Computed values

We ran TASK on Si on Ga's site with added H near the interface of Si3N4 on the polar faces of GaN (5.9 Å deep in GaN, interface 1, Ga-face (0001) GaN/Si<sub>3</sub>N<sub>4</sub>) (remark: one site in one model; shallow levels aren't counted; the passivant doesn't stay bonded at the defect) and found that its stable charge with the Fermi level at the VBM of GaN is 2 e and its stable charge with the Fermi level at the CBM of GaN is 0.00 e. We ran DFT-HSE06 on a V_N–2H complex near the Al<sub>2</sub>SiO<sub>5</sub>/GaN(0001) interface (1.5 Å deep in GaN, interface 1, Ga-face (0001) GaN/Al<sub>2</sub>SiO<sub>5</sub>) (remark: one site in one model; shallow levels aren't counted; the passivant doesn't stay bonded at the defect; the defect moves or rebonds away from this site; includes a wider rearrangement of the stack; its depth differs with its charge) and found that its stable charge with the Fermi level at the VBM of GaN is 5 e and its stable charge with the Fermi level at the CBM of GaN is -1 e. We ran HISS on a vacant Al site close to the coherent, pseudomorphic Al<sub>0.5</sub>Ga<sub>0.5</sub>N/GaN(0001) interface (GaN (000-1) N-face against Al<sub>0.5</sub>Ga<sub>0.5</sub>N, interface 2, 1.0 Å into Al<sub>0.5</sub>Ga<sub>0.5</sub>N, site bonded to 4 N) (remark: one site in one model; shallow levels aren't counted; the defect moves or rebonds away from this site; a broken-symmetry spin state) and found that its stable charge with the Fermi level at the VBM of GaN is 4 e and its stable charge with the Fermi level at the CBM of GaN is -3 e.